| compound | symmetry | method | result |
|---|---|---|---|
| CaPuTiO6 | P-31c | r2SCAN meta-GGA | sizes of spin moments (with spin-orbit coupling, Pu) 1.85 μB; net spin moment (with spin-orbit coupling) 1.81 μB per formula unit |
| Am2Pd2Zn | Immm | r2SCAN meta-GGA | sizes of spin moments (with spin-orbit coupling, Am) 6.26 μB; net spin moment (with spin-orbit coupling) 13.92 μB per formula unit |
| Sr2CuO2IBr | I4mm | r2SCAN+U+rVV10 | sizes of spin moments (with spin-orbit coupling, Cu) 0.58 μB |
| HgFeO3 | P21/m | r2SCAN+U+rVV10 | sizes of spin moments (with spin-orbit coupling, Fe) 3.50 μB |